DFT results

AuCHf2 [Cmcm, no. 63], species: Fe | r²SCAN | energy released on reaction with solid Fe 0.08 eV per Fe atom | mass of Fe taken up in step 1 relative to initial sample mass 2.0 %